## NaSrTaSiO6 (space group F-43m, cubic)
HSE06 results
theoretical band-gap energy: 4.92 eV